Calculated properties

| compound | space group | functional | result |
|---|---|---|---|
| AuLaPtSr | Amm2, orthorhombic | DFT-r2SCAN | interband ε_2 at 0.5 eV 47; interband ε_2 at 0.75 eV 31; interband ε_2 at 1 eV 24; interband ε_2 at 1.25 eV 16; interband ε_2 at 1.5 eV 11; interband ε_2 at 2 eV 7.2 |
| Nb2OF8 | P2/c | r2SCAN+rVV10 | mean atoms-in-molecules (AIM) charge on Nb 3.07 e; mean atoms-in-molecules (AIM) charge on O -1.05 e; mean atoms-in-molecules (AIM) charge on F -0.64 e |